With r²SCAN, we obtain for Ta2MoSiC4 (space group P3m1) (remark: doubtful: two programs disagree under PBEsol) an extinction coefficient k at 589 nm of 2.551.

With MS1, we obtain for MnAu2Sn (space group Fm-3m, No. 225) (uniaxial [111] strain of -1.5%) a calculated energy band gap of 0.00 eV.